Calculated properties

crystal	space group	case	functional	remark	vacuum work function [eV]	measured
monoclinic Ta$_2$PtS$_2$Se$_4$	No. 12	atomically thin sheet, 1L nanosheet	r2SCAN-L	doubtful	5.14	-
rhombohedral Ni$_3$Pd(11$\bar{2}$0) surface	No. 166	7.7 Å thin film	HSE06	-	4.28	-
monoclinic OsK$_2$Br$_6$(001) surface	No. 12	11.9 Å thin film	vdW-DF-C09	-	4.94	-
monoclinic Pt$_4$La$_3$Ge$_2$(001) surface	No. 12	16.5 Å thin film	BEEF-vdW	-	3.80	-
La2Pt3NiIn2	P3m1	(11-20) surface, 11.4 Å film	BEEF-vdW	-	3.63	-
Ru(10$\bar{1}$1) surface	-	4.1 Å thin film	HSE06	-	5.05	Ru (hexagonal close packed, P63/mmc): work function = 4.71 eV
orthorhombic NiTaGe(001) surface	No. 62	3.6 Å thin film	r2SCAN	-	4.13	-
monoclinic In$_5$Ni$_6$Mg(100) surface	No. 12	6.5 Å thin film	HSE06	-	4.51	-